DFT results

ZnSnO$_{2}$ (P4/nmm) by rev-vdW-DF2 (remark: doubtful) -> lattice constant c 8.796 Å
BaSrTi2O6 (P4mm), -1.2% uniaxial strain along [100] by DFT (PBE) -> lattice constant c 8.245 Å, density 5.410 g/cm³, mean distance to the nearest neighbour 2.068 Å, shortest distance from O to its first shell of neighbours 1.806 Å, longest distance from O to its first shell of neighbours 1.993 Å, mean transverse strain 0.542 %